Calculated properties

- Hf3Ta4C7 [R-3m], B substituting for C (site 4 of 4), 14.3% B: OFR2 density of electronic states g(E) within roughly 0.4 eV on either side of the Fermi level 0.256 states/eV per atom